DFT results

Ru (elemental ruthenium) in No. 194, germanium atoms randomly occupying ruthenium lattice sites, 12.0 for every 100 atomic sites of the perfect crystal; DFT-PBEsol; typical spacing from one germanium atom to the closest other germanium atom 2.83 Å; typical distance d(Ge–Ru) to the closest Ru atom 2.59 Å; typical spacing from one ruthenium atom to the closest other ruthenium atom 2.60 Å